crystal	case	method	remark	activation energy (Ea) relative to the adsorbed reactant state [eV]
the reaction SiHOC(CH3)(CHC(CH3)(O))* → acac* + SiH* on Ru(0001)	acac: acetylacetonate	optB88-vdW//rev-vdW-DF2	the same calculation in rev-vdW-DF2 missed its lab check	0.42
surface reaction MoH(CO)2_ads → MoH(CO)_ads + CO_ads over Mo(110)	-	r²SCAN+rVV10//rev-vdW-DF2	the same calculation in rev-vdW-DF2 missed its lab check	0.52